DFT results

Calculations on orthorhombic intermetallic CrRh5Pt6 (No. 71) with DFT (r2SCAN) yield a ΔEf of -0.11 eV/atom.

Calculations on tetragonal intermetallic CrNi14Al (No. 123) with DFT (r2SCAN) yield a ΔEf of -0.09 eV/atom.

Calculations on Fe4Ni15As (P4/mmm) with DFT (r2SCAN) yield a ΔEf of -0.13 eV/atom.

With DFT (r2SCAN), we obtain for trigonal intermetallic Sr2IrZn6 (No. 164) a ΔEf of -0.25 eV/atom.

Calculations on orthorhombic intermetallic VMo15 (No. 65) with DFT (r2SCAN) yield a ΔEf of -0.03 eV/atom.

Calculations on triclinic C9H7Mo2N7O6 (No. 2) with r²SCAN+rVV10 yield a ΔEf of -0.46 eV/atom.

With DFT (r2SCAN), we obtain for orthorhombic intermetallic MoRh5Pt2 (No. 55) a ΔEf of -0.17 eV/atom.

Calculations on monoclinic intermetallic Sr3Zn2Sn4 (No. 12) with DFT (r2SCAN) yield a ΔEf of -0.60 eV/atom.